Calculated properties

Calculations on tetragonal Ba4Zn in I4/m, #87 with DFT (r2SCAN) (remark: without LO-TO splitting) yield a highest Γ-point phonon frequency of 97 cm-1.

With SevenNet-l3i5 (machine-learned potential), we obtain for monoclinic CaIn2S3O in Cm, #8 (using the CaBi2S3O cell parameters) (remark: without LO-TO splitting) a highest Γ-point phonon frequency of 397 cm-1.